Relaxed structures from a DFT study of Cd on In's site at the In core of the 30° Shockley partial in InP (F-43m)

They can include metastable forms and reference structures, such as a clean host or a free molecule. Learned potentials proposed many of the starting structures, and made any amorphous part.

The defect in the dipole's cell (CdIn287P288, charge +1), relaxed in r2SCAN:
576
Lattice="22.3452 -20.4671 0.9988 21.172 20.4671 -0.9253 0 0 16.707" pbc="T T T"
P 13.005 9.788 -0.402
P 27.512 9.78 -0.254
In 15.433 10.629 -0.274
In 29.908 10.643 -0.337
P 15.463 13.192 -0.253
In 17.967 3.839 -0.15
P 17.893 6.39 -0.224
P 25.143 6.376 -0.187
In 20.311 7.23 -0.187
In 27.546 7.227 -0.249
P 20.283 9.785 -0.207
In 22.695 10.631 -0.201
P 22.697 13.187 -0.166
In 17.887 14.043 -0.175
In 25.103 14.038 -0.199
P 22.811 2.969 -0.099
In 25.214 3.821 -0.123
P 17.958 16.603 -0.083
P 25.128 16.593 -0.119
In 20.385 17.47 -0.062
In 15.858 0.444 0.038
In 22.947 0.417 0.04
P 13.521 -0.478 0.141
In 20.704 -2.98 0.176
In 13.548 -3.033 0.294
In 28.001 -2.987 0.251
P 30.528 -7.231 0.398
P 32.979 -3.742 0.386
In 11.175 -6.564 0.483
In 32.945 -6.326 0.492
P 11.225 -4.049 0.494
P 8.737 -7.283 0.621
In 6.345 -3.004 0.736
In 35.44 -2.976 0.812
P 6.391 -0.441 0.87
In 4.058 0.47 0.989
P 42.952 -0.438 1.098
P 35.729 -0.454 1.164
In 40.558 0.426 1.163
P 4.406 3.004 1.242
In 6.859 3.833 1.304
P 6.92 6.389 1.421
In 35.954 3.937 1.478
P 35.986 6.475 1.542
P 9.974 -0.636 1.63
Cd 33.562 0.66 1.602
In 9.359 7.202 1.62
P 11.892 2.922 1.719
P 33.571 3.148 1.698
In 31.15 7.288 1.714
P 31.132 9.832 1.737
In 11.793 10.664 1.668
In 14.302 3.827 1.847
P 14.243 6.384 1.767
P 28.762 6.399 1.837
P 16.652 9.788 1.825
In 26.308 10.63 1.841
In 28.808 3.845 1.882
P 21.523 6.379 1.909
In 16.668 7.229 1.855
In 23.932 7.227 1.899
P 23.902 9.782 1.885
In 19.073 10.632 1.881
P 19.091 13.191 1.914
P 26.304 13.185 1.874
In 21.506 14.045 1.932
P 19.182 2.978 1.959
P 26.423 2.969 1.972
In 21.593 3.825 1.977
P 21.566 16.603 2.021
In 23.977 17.469 1.996
P 24.187 -0.439 2.128
P 31.391 -0.43 2.124
In 12.243 0.412 2.144
In 19.347 0.429 2.14
In 26.587 0.416 2.102
In 21.942 -16.616 2.241
P 16.947 -0.424 2.188
P 19.533 -17.481 2.283
P 22.007 -14.058 2.331
In 24.423 -13.208 2.339
In 21.998 -6.386 2.342
P 21.932 -3.832 2.268
In 17.102 -2.977 2.301
In 24.345 -2.991 2.28
In 17.22 -13.17 2.385
P 17.208 -10.621 2.421
P 24.445 -10.649 2.372
In 19.617 -9.782 2.373
In 26.866 -9.807 2.42
P 19.586 -7.228 2.358
P 26.857 -7.247 2.391
In 14.752 -6.4 2.446
P 14.708 -3.844 2.408
P 29.242 -3.841 2.369
In 31.659 -2.954 2.416
In 29.279 -6.401 2.466
In 9.961 -3.1 2.476
P 31.725 -10.689 2.566
In 12.374 -9.812 2.563
P 12.356 -7.264 2.608
P 34.159 -7.225 2.606
In 7.531 -6.433 2.716
In 36.594 -6.412 2.827
P 7.558 -3.883 2.774
In 7.823 0.431 2.801
P 36.649 -3.848 2.912
In 39.091 -3.004 3.006
P 2.973 -0.438 3.097
P 39.309 -0.445 3.226
In 0.586 0.437 3.153
In 36.932 0.456 3.247
P 8.135 2.93 3.376
P 37.106 3.005 3.542
In 10.593 3.725 3.747
P 10.584 6.309 3.731
In 34.776 7.275 3.651
In 32.343 3.954 3.761
P 32.355 6.486 3.802
In 13 7.211 3.838
P 13.005 9.785 3.777
In 29.922 10.664 3.832
In 27.548 7.244 3.924
P 27.522 9.798 3.922
In 15.43 10.634 3.904
P 15.455 13.199 3.926
P 15.526 2.972 3.973
P 30.001 3.003 3.987
In 17.953 3.819 4.032
In 25.21 3.828 4.048
P 17.887 6.376 3.955
P 25.148 6.383 3.986
In 20.306 7.224 3.992
P 20.285 9.782 3.97
In 22.699 10.634 3.976
P 22.714 13.194 4.01
In 17.88 14.041 4.002
In 25.123 14.053 3.977
In 30.128 0.455 4.131
P 22.812 2.972 4.073
P 17.942 16.602 4.093
P 25.19 16.614 4.056
In 20.365 17.464 4.115
P 20.582 -0.436 4.214
P 27.764 -0.448 4.23
In 15.661 0.427 4.239
In 22.974 0.421 4.201
P 23.131 -17.473 4.329
In 25.553 -16.611 4.337
In 18.342 -16.61 4.379
P 25.627 -14.055 4.432
In 20.804 -13.2 4.425
P 23.209 -7.238 4.438
In 18.377 -6.391 4.449
P 18.318 -3.838 4.382
P 25.57 -3.842 4.388
In 20.719 -2.988 4.351
In 27.991 -2.999 4.429
P 13.221 -0.433 4.369
P 18.393 -14.051 4.465
In 28.052 -13.212 4.502
P 28.087 -10.65 4.52
P 20.815 -10.641 4.46
In 16.001 -9.794 4.522
In 23.23 -9.796 4.457
P 15.974 -7.244 4.517
In 25.629 -6.4 4.467
In 13.475 -2.984 4.475
P 13.599 -10.652 4.618
In 30.514 -9.807 4.635
P 30.523 -7.233 4.577
P 32.963 -3.76 4.565
In 11.113 -6.355 4.669
In 32.945 -6.348 4.671
P 11.057 -3.765 4.687
P 8.731 -7.253 4.795
In 6.434 -2.998 4.905
In 35.412 -2.999 4.993
P 6.737 -0.438 4.995
In 4.292 0.429 5.132
P 42.866 -0.441 5.276
In 40.48 0.437 5.338
P 35.699 -0.434 5.352
P 4.446 2.983 5.408
In 6.884 3.816 5.462
P 6.932 6.379 5.585
In 35.98 3.915 5.661
P 35.972 6.455 5.734
In 33.526 0.678 5.837
In 9.364 7.203 5.789
In 11.795 10.665 5.846
P 11.842 2.888 5.926
P 33.551 3.163 5.875
P 14.23 6.361 5.949
In 31.135 7.3 5.895
P 31.128 9.841 5.909
In 14.274 3.796 6.036
P 28.751 6.406 6.013
In 16.657 7.217 6.03
P 16.649 9.778 5.998
In 26.307 10.624 6.019
P 19.19 2.976 6.133
P 26.405 2.971 6.146
In 28.785 3.856 6.066
P 21.526 6.377 6.084
In 23.935 7.223 6.075
P 23.901 9.778 6.061
In 19.07 10.628 6.055
P 19.093 13.188 6.084
P 26.298 13.177 6.057
In 21.509 14.044 6.102
In 21.6 3.823 6.154
P 21.572 16.604 6.183
In 23.983 17.479 6.152
P 16.969 -0.434 6.285
P 24.148 -0.446 6.313
P 31.355 -0.442 6.27
In 19.363 0.427 6.276
In 26.533 0.42 6.289
In 21.927 -16.612 6.421
P 19.513 -17.476 6.462
P 21.999 -14.055 6.508
In 24.415 -13.199 6.518
P 24.443 -10.642 6.549
P 19.579 -7.234 6.543
In 21.992 -6.393 6.523
P 14.709 -3.854 6.534
P 21.924 -3.838 6.454
In 17.101 -2.986 6.457
In 24.336 -2.997 6.461
In 17.21 -13.181 6.567
P 17.2 -10.63 6.608
In 19.611 -9.789 6.554
In 26.866 -9.803 6.6
P 26.859 -7.241 6.569
In 14.757 -6.408 6.604
In 29.282 -6.396 6.648
P 29.243 -3.829 6.552
In 31.676 -2.992 6.619
In 12.104 0.404 6.565
P 31.727 -10.689 6.741
In 12.373 -9.819 6.698
P 12.358 -7.272 6.696
P 34.159 -7.226 6.788
In 7.526 -6.449 6.905
In 9.927 -3.1 6.916
In 36.589 -6.395 7.006
P 7.528 -3.902 6.996
P 36.632 -3.825 7.1
In 39.082 -3.002 7.184
P 2.997 -0.426 7.182
In 7.683 0.448 7.227
In 0.601 0.437 7.262
P 39.269 -0.442 7.412
In 36.89 0.462 7.531
P 8.092 2.967 7.578
P 9.933 -0.627 7.741
P 37.092 3.01 7.745
In 34.763 7.295 7.841
In 10.562 3.745 7.943
P 10.575 6.323 7.91
In 32.325 3.947 8
P 32.347 6.484 7.967
In 12.997 7.215 8.015
P 13.006 9.788 7.954
In 29.907 10.644 8.012
P 15.556 2.977 8.146
P 17.895 6.388 8.13
In 27.542 7.229 8.114
P 20.284 9.783 8.146
P 27.511 9.781 8.102
In 15.432 10.635 8.075
P 15.462 13.201 8.093
P 29.98 3.005 8.154
In 17.969 3.837 8.204
In 25.21 3.821 8.239
P 25.14 6.375 8.168
In 20.313 7.228 8.167
In 22.697 10.629 8.153
P 22.699 13.186 8.187
In 17.889 14.043 8.173
In 25.104 14.037 8.154
P 25.13 16.592 8.234
In 30.105 0.463 8.322
P 22.808 2.967 8.256
P 17.96 16.603 8.258
In 20.386 17.471 8.284
P 20.537 -0.431 8.401
P 27.741 -0.449 8.379
In 15.861 0.444 8.392
In 22.941 0.415 8.392
P 23.138 -17.475 8.492
In 25.561 -16.614 8.494
In 20.701 -2.983 8.529
P 13.523 -0.478 8.495
In 18.331 -16.611 8.566
P 18.389 -14.055 8.646
P 25.63 -14.058 8.597
In 20.799 -13.203 8.605
P 20.815 -10.646 8.638
In 23.229 -9.799 8.637
P 23.21 -7.242 8.616
In 18.363 -6.386 8.629
In 25.627 -6.402 8.646
P 18.294 -3.83 8.561
P 25.567 -3.845 8.564
In 13.548 -3.033 8.647
In 27.983 -2.995 8.614
In 28.059 -13.225 8.668
P 28.089 -10.659 8.694
In 15.985 -9.788 8.702
P 15.954 -7.233 8.699
P 13.573 -10.62 8.797
In 30.515 -9.811 8.811
P 30.524 -7.236 8.756
In 11.175 -6.565 8.837
P 11.226 -4.05 8.848
P 32.975 -3.759 8.758
In 32.946 -6.344 8.853
P 8.736 -7.283 8.973
In 6.346 -3.005 9.089
In 35.417 -2.928 9.191
P 6.393 -0.442 9.221
In 4.06 0.471 9.338
P 42.937 -0.435 9.43
In 40.54 0.429 9.486
P 35.588 -0.382 9.571
P 4.408 3.004 9.594
In 6.86 3.833 9.657
P 6.921 6.389 9.775
In 35.921 3.898 9.863
P 35.968 6.444 9.906
P 9.975 -0.636 9.985
In 9.36 7.203 9.974
In 11.794 10.666 10.025
P 11.893 2.922 10.073
P 33.517 3.13 10.05
P 14.244 6.383 10.121
In 31.138 7.299 10.072
P 31.129 9.841 10.087
In 14.303 3.826 10.201
P 28.759 6.391 10.194
In 16.668 7.229 10.206
P 16.653 9.788 10.173
P 23.902 9.781 10.24
In 19.073 10.633 10.232
In 26.309 10.63 10.199
P 26.303 13.185 10.229
P 19.184 2.977 10.315
P 26.423 2.969 10.331
In 21.596 3.823 10.336
In 28.814 3.834 10.278
P 21.524 6.378 10.264
In 23.934 7.225 10.257
P 19.091 13.192 10.264
In 21.506 14.046 10.283
In 23.977 17.47 10.347
P 31.256 -0.456 10.39
P 21.565 16.604 10.369
P 16.95 -0.425 10.543
P 24.167 -0.444 10.485
In 12.244 0.411 10.498
In 19.351 0.428 10.497
In 26.56 0.416 10.47
P 19.523 -17.482 10.634
In 21.934 -16.618 10.591
P 21.925 -3.837 10.623
In 24.337 -2.995 10.637
P 22.003 -14.061 10.683
In 17.202 -13.185 10.746
In 24.42 -13.211 10.692
P 24.442 -10.652 10.726
In 19.609 -9.79 10.728
P 26.852 -7.251 10.745
P 19.581 -7.236 10.712
In 21.992 -6.392 10.697
P 29.226 -3.846 10.729
In 17.102 -2.978 10.655
In 33.499 0.666 10.702
P 17.2 -10.634 10.777
In 26.863 -9.811 10.774
In 14.752 -6.4 10.8
In 29.273 -6.405 10.825
P 14.708 -3.844 10.762
In 9.961 -3.1 10.83
In 31.642 -2.963 10.776
P 31.726 -10.688 10.92
In 12.374 -9.813 10.92
P 12.356 -7.264 10.961
P 34.163 -7.224 10.966
In 7.531 -6.434 11.069
P 7.558 -3.883 11.128
In 36.597 -6.401 11.173
In 7.822 0.43 11.154
P 36.659 -3.838 11.255
In 39.106 -3.008 11.355
P 2.971 -0.437 11.441
In 0.584 0.438 11.489
P 39.36 -0.456 11.561
In 36.974 0.385 11.647
P 8.135 2.929 11.73
P 37.097 2.964 11.905
In 34.774 7.277 12.015
In 10.592 3.724 12.1
P 10.584 6.308 12.084
P 13.005 9.784 12.132
In 32.38 3.991 12.178
P 32.346 6.518 12.154
In 13 7.211 12.192
In 29.921 10.665 12.188
P 15.527 2.972 12.327
P 30.04 2.969 12.343
P 17.887 6.377 12.308
P 25.151 6.38 12.344
In 20.306 7.225 12.345
In 27.553 7.239 12.287
P 20.284 9.784 12.324
P 27.523 9.794 12.277
In 15.431 10.631 12.252
In 22.698 10.636 12.33
P 15.458 13.194 12.269
In 25.121 14.055 12.331
P 22.818 2.971 12.432
In 17.953 3.82 12.386
In 25.219 3.824 12.414
P 22.712 13.196 12.363
In 17.882 14.039 12.354
P 17.948 16.597 12.445
P 25.186 16.616 12.41
In 30.129 0.393 12.531
In 20.368 17.464 12.467
P 27.741 -0.453 12.585
P 20.586 -0.435 12.574
In 15.662 0.428 12.593
In 22.98 0.421 12.569
P 23.13 -17.473 12.676
In 18.318 -16.621 12.733
In 25.551 -16.611 12.688
P 18.318 -3.837 12.736
P 25.563 -3.847 12.743
In 20.719 -2.987 12.707
P 13.222 -0.433 12.723
P 18.389 -14.06 12.819
P 25.628 -14.054 12.784
In 20.798 -13.205 12.778
P 20.812 -10.646 12.814
In 23.227 -9.799 12.811
P 23.206 -7.242 12.792
In 18.378 -6.391 12.804
In 25.625 -6.404 12.823
In 13.475 -2.983 12.829
In 27.98 -2.998 12.793
In 28.053 -13.21 12.855
P 28.09 -10.647 12.873
In 16.002 -9.793 12.877
P 15.975 -7.243 12.871
P 30.532 -7.226 12.93
P 32.989 -3.731 12.913
P 13.602 -10.65 12.973
In 30.518 -9.8 12.988
In 11.112 -6.354 13.023
In 32.95 -6.319 13.023
P 11.057 -3.763 13.04
P 8.731 -7.251 13.149
In 6.431 -2.998 13.258
P 6.731 -0.438 13.347
In 35.46 -2.972 13.356
In 4.285 0.429 13.484
In 33.603 0.659 13.512
P 42.896 -0.444 13.622
In 40.517 0.435 13.682
P 35.857 -0.469 13.786
P 4.443 2.983 13.76
In 6.882 3.816 13.814
P 6.931 6.379 13.938
In 35.959 3.902 14.017
P 35.982 6.449 14.087
In 9.363 7.203 14.142
P 33.572 3.112 14.234
In 11.793 10.67 14.198
P 11.841 2.888 14.28
P 14.23 6.36 14.302
In 31.136 7.308 14.257
P 31.127 9.848 14.266
In 14.273 3.796 14.39
In 28.825 3.828 14.415
P 21.526 6.379 14.438
P 28.76 6.388 14.368
In 16.656 7.218 14.383
In 23.936 7.224 14.429
P 16.647 9.779 14.35
P 23.901 9.779 14.415
In 19.069 10.629 14.409
In 26.307 10.625 14.372
P 19.091 13.189 14.441
P 26.297 13.178 14.411
P 19.19 2.978 14.487
P 26.428 2.97 14.507
In 21.6 3.824 14.508
In 21.506 14.046 14.457
P 21.569 16.605 14.54
In 23.98 17.48 14.507
P 16.97 -0.433 14.64
P 31.493 -0.371 14.609
In 19.364 0.428 14.632
P 24.169 -0.441 14.68
In 26.563 0.418 14.667
P 19.517 -17.475 14.808
In 21.927 -16.611 14.77
P 21.927 -3.835 14.809
In 17.102 -2.985 14.811
In 24.339 -2.993 14.817
P 22.003 -14.054 14.859
In 17.212 -13.181 14.921
In 24.418 -13.197 14.87
P 24.447 -10.639 14.901
In 19.614 -9.787 14.908
P 19.582 -7.232 14.897
P 26.867 -7.235 14.921
In 21.994 -6.39 14.878
P 14.709 -3.852 14.888
P 29.265 -3.816 14.898
In 31.687 -2.908 14.943
In 12.103 0.404 14.918
P 17.205 -10.629 14.961
In 26.869 -9.797 14.953
P 12.359 -7.269 15.049
In 14.758 -6.406 14.957
In 29.29 -6.381 14.997
P 31.727 -10.688 15.093
In 12.374 -9.815 15.051
P 34.159 -7.221 15.138
In 7.525 -6.449 15.26
P 7.526 -3.902 15.349
In 9.925 -3.099 15.269
In 36.598 -6.419 15.357
P 36.662 -3.864 15.445
In 39.098 -3.001 15.541
P 2.998 -0.425 15.539
In 0.601 0.438 15.624
In 7.679 0.448 15.581
P 39.369 -0.452 15.774
In 37 0.449 15.875
P 8.089 2.966 15.932
P 9.93 -0.626 16.094
P 37.118 3.007 16.091
In 34.767 7.302 16.18
In 10.56 3.744 16.296
In 32.378 3.936 16.331
P 10.574 6.323 16.263
P 32.358 6.48 16.318
In 12.995 7.215 16.367
P 15.555 2.977 16.5
P 30.023 2.994 16.515
P 27.823 -0.436 16.744
In 30.222 0.443 16.684
P 23.136 -17.473 16.845
In 25.56 -16.614 16.848
P 20.542 -0.428 16.756
In 18.343 -16.609 16.917
P 18.296 -3.827 16.915
P 25.581 -3.836 16.916
P 18.402 -14.051 16.997
P 25.631 -14.057 16.951
In 20.809 -13.198 16.957
In 28.06 -13.223 17.021
P 28.09 -10.657 17.047
P 20.822 -10.641 16.991
In 23.235 -9.793 16.989
P 23.217 -7.236 16.968
In 18.365 -6.383 16.982
In 25.635 -6.394 16.996
P 13.576 -10.613 17.147
In 15.989 -9.783 17.053
P 15.956 -7.229 17.052
In 30.516 -9.807 17.162
